First-principles data

## Nb₄N₅ [I4/m]
r²SCAN results
density of states within about 0.4 eV of the Fermi level: 0.226 states/eV per atom

## Ni₆In₂BiSb [P6̄m2], neutral indium vacancy defect (v(In)), supercell size: 30 atoms
HSE06 results
density of states within about 0.4 eV of the Fermi level: 0.440 states/eV per atom

## YZn₁₂ [C2/m], substitutional magnesium on the zinc site (Mg(Zn)) (site 3 of 3), on 1 of 24 sublattice sites
r²SCAN results
density of states within about 0.4 eV of the Fermi level: 0.212 states/eV per atom

## Sc₂Te [I4/mmm]
HSE06 results
density of states within about 0.4 eV of the Fermi level: 0.706 states/eV per atom